[HSE06+D3(BJ)] C18H10F3NO6S4 (P-1): average electron effective mass = 7.51 m₀
[N12] Cu2BiAlSe4 (I-42m), on the lattice of Cu2TlAlSe4: average electron effective mass = 0.68 m₀
[MGGAC] Be2Si2P3As (Pm), P1 chemical order, 50% hetero-pairs: average electron effective mass = 0.29 m₀
[r²SCAN] LaAu2InO4 (C2/m): average electron effective mass = 0.45 m₀
[mBJ] MgBe2Zn2S5 (R3m) (remark: doubtful): average electron effective mass = 0.48 m₀
[HSE06+D3] PSF3 (Pmn21), at 6 gigapascals: average electron effective mass = 0.61 m₀
[MVS] In2SSeTe (Pm): average electron effective mass = 0.24 m₀
[TPSS] ZrS3 (Cmcm), at 4.5 gigapascals: average electron effective mass = 0.74 m₀
[GGA-PBEsol] LaAu2ScO4 (C2/m): average electron effective mass = 0.39 m₀
[MS2] BaTeWO6 (P3): average electron effective mass = 1.30 m₀
[GGA-PBEsol] GaAl2As3 (P3m1), +3.6% biaxial strain in the (0001) plane: average electron effective mass = 0.06 m₀
[vdW-DF-cx] C5H4Br2OS2 (C2/c), at 2 GPa: average electron effective mass = 1.28 m₀
[rVV10] C14H8Se2 (P21/c): average electron effective mass = 2.11 m₀
[GGA-PBEsol] Au2Al2SeS3 (C2), same cell size and shape as Ag2Al2SeS3: average electron effective mass = 0.32 m₀
[r²SCAN] Ba3PbW2O6F8 (P1), on the lattice of Ba3CaW2O6F8 (remark: doubtful): average electron effective mass = 2.30 m₀
[GGA-PBEsol] Mg2HgZnTe4 (Cm): average electron effective mass = 0.10 m₀
[r2SCAN+rVV10] C2N4O4S3 (C2/c), at 3 gigapascals: average electron effective mass = 2.41 m₀
[OFR2] Li4ZrS4 (I-42m): average electron effective mass = 0.75 m₀
[r²SCAN] In5AlAs2P4 (P1), ε_biax = -0.5% in the (010) plane: average electron effective mass = 0.09 m₀
[r2SCAN+rVV10] C6Cl4O2 (P21/c), (001) in-plane biaxial strain of +1.5%, no out-of-plane cell relaxation (remark: doubtful): average electron effective mass = 3.84 m₀
[r2SCAN+D3(BJ)] C18H18Cl2N2O2 (P-1), ε_biax = -1% in the (010) plane: average electron effective mass = 3.42 m₀
[HSE] Sr3WS6 (C2/m): average electron effective mass = 0.48 m₀
[r²SCAN] CaTaNO2 (Imma): average electron effective mass = 0.34 m₀
[r²SCAN] CuAl2AsSe2 (I-4m2): average electron effective mass = 0.21 m₀